Calculated properties

- tetragonal CoRu2Ni3Si6 (space group P4mm): HSE06 (remark: doubtful: it includes the strain energy of another functional's geometry) enthalpy of formation -0.50 eV per atom